DFT results

* intermediate of the gas-phase ligand exchange Mo((CH3)3CN)2(N(CH3)2)2 + BH3 → MoH((CH3)3CN)2(N(CH3)2) + BH2N(CH3)2, singlet, with both the old and the new bonds: ωB97X-D3(BJ) ΔS(298 K, 1 bar) relative to separated reactants -175.6 J/(mol K), r_Mo–B (extra reactant–reactant bond) 2.55 Å, Mo-B Mayer bond order (extra bond between the reactants) 0.16, Hirshfeld group charge Q of the atoms originating from the first reactant 0.29 e
* product complex of the gas-phase reaction MoH2Cp2 + SiH(NH2)3 → MoH3Cp + Si(NH2)3(cyclo[CHCHCHCHCH]), singlet; second reactant: a molecular model of a hydride on nitride; surface modeled: silicon nitride: ωB97X-D3(BJ) ΔS(298 K, 1 bar) relative to separated reactants -187.2 J/(mol K), Hirshfeld group charge Q of the atoms originating from the first reactant 0.04 e